Simulation summary

When the aqueous cleavage of the Si-H bond of Si(OSiH3)3-H (a cluster model of silicon's native oxide) by two HF (3 extra explicit H2O, [preassociated etchant] = 1 M, associative mechanism) is calculated with PBE0-D3(BJ)/SMD//B3LYP-D4 (remark: this method missed its lab check), the ΔG‡ at 25 °C (maximum rise in G from the reactants or any prior minimum) is 91.6 kJ mol⁻¹ and the decadic logarithm of the Eyring–Polanyi rate per bond in s⁻¹ at 25 °C with the pre-formed etchant complex at 1 mol dm⁻³ is -3.2.
When the oxidation of the In–Sb bond in the InSb cluster model InCl₂(H₂O)-SbH₂ by Br₂ in aqueous solution (3 extra explicit waters, c(etchant) = 1 mol/L, oxidation in one step) is calculated with LC-ωPBE-D3(BJ)/SMD//B3LYP-D4 (remark: this method missed its lab check; rough, as its top isn't a saddle; B3LYP-D4 and ωB97M-V disagree, so the saddle may be misplaced; the metal has fewer neighbors than in many solids, so may react far more easily than its film; the metal may hold too few waters; ωB97M-V's barriers on metals are below measured ones), the ΔG‡ at 25 °C (maximum rise in G from the reactants or any prior minimum) is 46.6 kJ mol⁻¹ and the log10 of the Eyring rate constant per bond (s⁻¹) at 25 °C and 1 M etchant is 4.6.
When the aqueous cleavage of the Si-Ge bond of Si(OSiH3)2(GeH3)-GeH3 (a cluster model of SiGe under its native oxide) by HF (3 additional explicit H₂O, etchant at 1 mol L⁻¹, associative reaction path) is calculated with ωB97M-V/SMD//B3LYP-D4 (remark: this method missed its lab check; ωB97M-V's barriers for Ge and SiGe are far above those from measured etch rates), the ΔG‡ at 25 °C (maximum rise in G from the reactants or any prior minimum) is 65.1 kJ mol⁻¹, the log10 of the Eyring rate constant per bond (s⁻¹) at 25 °C and 1 M etchant is 1.4 and the log k_2 (Eyring, per bond, k_2 in M⁻¹ s⁻¹, 25 °C, infinite dilution) is 1.4.
We ran ωB97M-V/SMD//B3LYP-D4 on the aqueous-phase reaction of HF, aided by H₃O⁺, with the silicon nitride model compound Si(NH₂)₃-NHSi(OH)₃ to break the Si–N bond (explicit solvation by 3 extra waters, 1 molar etchant in preassociated form, associative channel, distinct from the lowest channel identified) (remark: this method missed its lab check; ωB97M-V's Si-N barriers are far below those from measured etch rates) and found that its ΔG‡ at 25 °C (maximum rise in G from the reactants or any prior minimum) is 96.2 kJ mol⁻¹.